Calculated properties

HISS predicts that a vacant As site close to the coherent, pseudomorphic In0.5Al0.5As/In0.5Ga0.5As(001) interface (9.5 Å into the In0.5Ga0.5As from interface 2, at a site bonded to 2 Ga + 2 In) (remark: one site in one model; a metastable level in HSE06; the same calculation in HSE06 missed its lab check) has a thermodynamic charge-state transition energy (+3/+2) from the valence band top of In0.5Ga0.5As of 0.17 eV.
HSE06 gives an H-containing O vacancy near the interface of Al2O3 on an As-terminated In0.5Ga0.5As(001) surface (2.8 Å into the amorphous Al2O3 from interface 1, the upper As-terminated (001) face of In0.5Ga0.5As against Al2O3) (remark: one site in one model; one charge is only metastable; the glass itself may hold the carrier; this method missed its lab check) a thermodynamic charge-state transition energy (+1/0) from the valence band top of In0.5Ga0.5As of 1.26 eV.
r2SCAN predicts that Ga at the As site near the interface of pseudomorphic In0.5Ga0.5As on an InP(001) substrate (9.6 Å into the In0.5Ga0.5As from interface 2, at a site bonded to 2 Ga + 2 In) (remark: one site in one model; one charge is only metastable; the same calculation in HSE06 missed its lab check) has a thermodynamic charge-state transition energy (0/-1) from the valence band top of In0.5Ga0.5As of 0.24 eV and a thermodynamic charge-state transition energy (-1/-2) from the valence band top of In0.5Ga0.5As of 0.57 eV.